Mn at the Σ5 symmetric tilt grain boundary with [001] tilt axis and (210) GB plane in bcc Mo, Γ = 1/0.89 atoms/nm²
functional: RPBE
remark: only its sign in r2SCAN was checked against measurements; the fracture surfaces are metastable
solute-induced change in the work of separation per solute atom in the Rice-Wang model, solute staying where cleavage leaves it (negative = embrittling): -0.29 eV

AlN, layered hexagonal, buckling suppressed by constraint, cation-site dopants Ca (25%) and Zr (25%), zero external stress, random alloy modelled by one Al₂₄Ca₁₂Zr₁₂N₄₈ SQS
functional: r2SCAN+rVV10
remark: not checked against measurements
lattice constant a: 3.582 angstrom
c-axis lattice parameter: 4.521 angstrom

amorphous Si₃N₄ with surface densities of 4.3 NH₂ and 4.3 NH per nm², reaction [C5H9O2]* + Ru(EtCp)2 → EtCp* + [C5H9O2]Ru(EtCp) (Ru(EtCp)2 = bis(ethylcyclopentadienyl)ruthenium) at a full inhibitor layer of pivalic acid (bound by tBuCOOH + NH2* → C5H9O2* + NH3; 3.4 per nm²), less one molecule per cell,, A = 1.16 nm², P = 10 Pa
functional: transition-state theory on optB88-vdW//r2SCAN+rVV10
remark: not checked against measurements; from a constrained structure, not a true saddle; its edge-sharing tetrahedra may be unusually reactive; one patch of a glass that a learned potential made; the final products' energy is unknown; the slab has a lower form; with estimated vibrations
log10 of the net turnover frequency in s⁻¹ at 150 °C, neglecting competing reactions: -62.9
log10 of the net turnover frequency in s⁻¹ at 250 °C, neglecting competing reactions: -51.1
log10 of the net turnover frequency in s⁻¹ at 350 °C, neglecting competing reactions: -43.1

amorphous InGaZnO₄ quenched at 3 K/ps, O atom (of a hydroxyl; neighbours Zn at 2.02 Å (which has 4 O), In at 2.15 Å (6 O), In at 2.46 Å (6 O); H at 0.969 Å; 0.97 Å from the defect) at interstitial H (charge +1; as a hydroxyl; nearest metals Zn at 2.4 Å, In at 2.6 Å, In at 2.7 Å, In at 2.8 Å and In at 2.8 Å)
functional: HSE06 ΔSCF on r2SCAN geometries
remark: a learned potential made the glass; without the cell's charged background, about 0.2 eV higher per unit of positive charge
oxygen 1s core-level binding energy minus its mean value in the film without defects: 1.73 eV

isolated neutral V–Pd atom pair, classical trajectories on the repulsive branch of the lowest potential curve found, Pd impinging on stationary V, laboratory impact energy
functional: scalar-relativistic r2SCAN
remark: not checked against measurements
nuclear stopping cross section at 309 eV: 512 eV Å²
nuclear stopping cross section at 927 eV: 983 eV Å²
nuclear stopping cross section at 3089 eV: 1850 eV Å²
nuclear stopping cross section at 9267 eV: 2890 eV Å²

O at an interstitial site in amorphous In-Ga-Zn oxide (In:Ga:Zn = 2:1:2 at. ratio), EF = E_CBM, μ_O = ½E(O₂), peroxide site, bond lengths at q = 0: O(1)–Ga 2.05 Å, O(1)–In 2.24 Å, O(2)–Ga 1.91 Å, O(2)–In 2.21 Å
functional: r2SCAN
remark: a learned potential made the glass; not checked against measurements, and a related check on crystals missed; one site in one model
defect formation energy E^f[X^q] for q = 0: 0.85 eV
defect formation energy E^f[X^q] for q = -2: -0.19 eV

RuCl⁺ + Cl + 2e⁻ channel in electron ionization of gaseous RuCl₂
functional: PBE0-D3(BJ)//ωB97X-D3(BJ)
remark: not checked against measurements
Eth (thermochemical, 0 K): 12.15 eV

lone Ru atom on a substrate-free pristine 1T-HfS₂ single layer, as adsorbed
functional: r2SCAN+rVV10
remark: this method missed its lab check
vertical distance from the sheet midplane: 2.09 angstrom

dissociation of adsorbed H₂O into adsorbed OH and H on O-precovered Rh(111) (7.9 O atoms per nm²), slab area 1.01 × 10⁻¹⁴ cm² per cell
functional: rev-vdW-DF2
remark: not checked against measurements; the layer rearranges into a higher form than its reference, and a lower one may exist; the search may have missed a lower arrangement of the layer
ΔE of reaction with adsorbates at infinite separation: 1.01 eV

the gas-phase reaction MoCl5(NHMe) → MoCl5 + NHMe
functional: ωB97M-V//PBE0-D3(BJ)
remark: not checked against measurements; unsure, as CCSD(T) disagrees
bond dissociation enthalpy, ΔH_298: 119.1 kJ mol⁻¹
Gibbs free energy change of the reaction at 298 K and 1 bar: 68 kJ mol⁻¹
Gibbs free energy change of the reaction at 500 K and 1 bar: 32 kJ mol⁻¹
Gibbs free energy change of the reaction at 700 K and 1 bar: -3 kJ mol⁻¹

C at the Mo(110)/TiN(111) coincidence interface with N-terminated TiN, areal solute density 1/0.98 nm⁻², commensurate 14:13 surface cells, θ = 0.8°, ε(TiN) = 0.2%, -2.7%
functional: PBEsol
remark: not checked against measurements; an idealized interface, with no sites tried inside the TiN
impurity segregation energy at the preferred site with respect to an interstitial position in bulk Mo (negative = exothermic): -1.58 eV

amorphous SiO₂ surface with an OH density of 4.1 nm⁻², reaction Ru(chd)(CO)3 → Ru(chd)(CO)2* + CO (Ru(chd)(CO)3 = tricarbonyl(1,3-cyclohexadiene)ruthenium) at a full inhibitor layer of (dimethylamino)trimethylsilane (bound by SiMe3(NMe2) + H* → SiC3H9* + C2H7N; 2.8 per nm²), less one molecule per cell,, A = 1.45 nm², P = 10 Pa
functional: transition-state theory on ωB97M-V//r2SCAN+rVV10
remark: not checked against measurements; a product has no bond to the surface, and might desorb; one patch of a glass that a learned potential made; the slab has a lower form; with estimated vibrations
log10 kr (reverse reaction, kr in s⁻¹) at 250 °C: 10.6
Ea for desorption of the gaseous product (Arrhenius, 250 °C): 0.20 eV
lg(k_des/s⁻¹) for gaseous product desorption, T = 250 °C: 11.5

electron-attachment-induced OH loss from gas-phase ZrCl(OH) giving ZrCl⁻
functional: r2SCAN-D4//ωB97X-D3(BJ)
remark: not checked against measurements; a ground state's spin is unsure
Eth (thermochemical, 0 K): 4.61 eV

c-elemental silicon, substitutional iron impurity, charge +1, spin 3/2, about Cs symmetry, nucleus: Si with 4 Si at 2.35 to 2.38 Å, 3.92 Å from the atom with the most spin
functional: HSE06
remark: not fully relaxed; may be spin-contaminated; not a gapped ground state in this method; sensitive to the k-mesh; the isotropic part lacks core polarization
²⁹Si Fermi contact term: -6.12 MHz
²⁹Si dipolar hyperfine coupling T (A∥ = a_iso + 2T): -0.67 MHz

alpha-aluminum(III) oxide (space group R-3c), substitutional germanium impurity at the aluminum site complexed with an aluminum vacancy defect, charge -1, spin 1/2, about C1 symmetry, nucleus: Al with 6 O at 1.83 to 1.96 Å, 1.87 Å from the atom with the most spin
functional: DD-PBE0 on HSE06 geometries
²⁷Al nuclear quadrupole coupling constant (NQCC): -1.96 MHz
local spin population from Voronoi analysis: -0.007 electrons

Si–O bond cleavage in the low-k organosilicate cluster model Si(CH₃)(OH)₂–OSiH₃ by HF with H₃PO₄ in aqueous solution, 3 extra explicit H2O, [preassociated etchant] = 1 M, associative mechanism
functional: ωB97M-V/SMD//B3LYP-D4
remark: this method missed its lab check
Gibbs free energy barrier at 25 °C (largest rise from the reactants or any preceding minimum): 70.8 kJ mol⁻¹
log10 of the per-bond transition state theory rate in s⁻¹ at 25 °C with 1 M preformed etchant complex: 0.4

H substituting for O at the 180° domain wall on (100) in ferroelectric orthorhombic (Pca2_1) Hf₀.₅Zr₀.₅O₂, with the tetragonal pattern reversed and the polar layers in register, cations ordered in planes that alternate along c, charge +1, defect at (0.25, 0.75, 0.25) of the non-polar parent's cell, 3-fold O site, one defect per 51 Å² of wall
functional: r2SCAN+rVV10
remark: not checked against measurements; the two domains differ here, though by symmetry they shouldn't; uncorrected for its images' field, which can attract the wall
energy difference between the two domains (absolute value): 0.053 eV

AlF₃ (amorphous), ligand transfer F* + AlCl(CH3)2 → CH3* + AlFCl(CH3), which hands CH3 to a top Al atom (originally bonded to 5 F), periodic surface cell, 1.39 nm² in area
functional: transition-state theory on ωB97M-V//r2SCAN+rVV10
remark: r2SCAN+rVV10 missed its lab check on barriers; a higher saddle may lie on the way; one site of one small amorphous model; the barrier may be largely the molecule's release from another site; the products lie above the transition state
log10 of the kinetic constant in s⁻¹ for the adsorbed molecule passing over the barrier at 150 °C: -2.6
log10 of the kinetic constant in s⁻¹ for the adsorbed molecule passing over the barrier at 250 °C: 0.3
log10 of the kinetic constant in s⁻¹ for the adsorbed molecule passing over the barrier at 350 °C: 2.3

nitrogen substituting for oxygen in amorphous indium zinc oxide with In:Zn = 1:3, EF = EC, referenced to ½N₂ and ½O₂, O site with neighbors Zn (1.93 Å), Zn (1.96 Å), In (2.17 Å) and Zn (2.19 Å) in the pristine host
functional: r2SCAN
remark: a learned potential made the glass; not checked against measurements, and a related check on crystals missed; one site in one model
defect formation energy E^f[X^q] for q = +1: 4.61 eV
defect formation energy E^f[X^q] for q = -1: 4.11 eV

3C-SiC:Sb (F-43m, 0.926% of Si sites, [Sb] = 4.5×10²⁰ cm⁻³), periodic dopants in the neutral charge state, lattice vectors of the r2SCAN-relaxed undoped host, spin-orbit effects omitted
functional: r2SCAN
remark: the same calculation in HSE06 missed its lab check
theoretical band gap change of the undoped host at the same electron concentration in a jellium background: -0.004 eV
conductivity effective mass of the undoped host with an equal electron concentration in jellium: 0.326 mₑ
unscreened free-carrier plasma energy of the undoped crystal with as many electrons and a uniform neutralising background: 1.38 eV

Al(CH₃)F₂(ads) → Al(CH₃)F(ads) + F(ads) on the W(110) surface
functional: RPBE//rev-vdW-DF2
activation barrier relative to the adsorbed reactant: 0.57 eV
transition-state energy relative to the gas-phase reactant: -0.55 eV

reaction of ZrCl₄ with HI to form ZrCl₃I and HCl in the gas phase
functional: CCSD(T)//ωB97X-D3(BJ)
remark: the same calculation in ωB97M-V missed its lab check on transition metals' reaction enthalpies
reaction enthalpy ΔHr (298 K): 9.2 kJ mol⁻¹

bare Ru(0001), C atom (in C2H6In; bonded to 3 H and In; one of 2 alike) of the adsorbed product of the step InMe3 → InMe2* + Me*, coverage 0.99 per nm²
functional: PBEsol ΔSCF on r2SCAN+rVV10 geometries
remark: its lab check passed, but had no case like this; the product may have lower forms
binding energy Eb of the carbon 1s level with respect to the Fermi energy after calibration to one experimental line: 282.91 eV

polar o-phase (Pca21) ZrO₂ (011) film with 8 layers of metal ions and vacuum on both sides, c as polar axis, peroxo groups on both surfaces from 3 additional O per 38 Å² on each
functional: r2SCAN+rVV10
remark: the same calculation in HSE06 missed its lab check; the k-mesh can miss a band edge
bulk-referenced ionization potential of the positively polarized surface: 7.95 eV
ionisation energy I from bulk Ev at the surface with negative bound charge: 8.77 eV